Computed values

HISS predicts that Al2InGaTe2SeS (space group Cm, #8) (remark: doubtful: it includes the strain energy of another functional's geometry) has an energy of mixing from In3GaTe2SeS and Al3GaTe2SeS in the Cm structure of -6.149 meV/atom.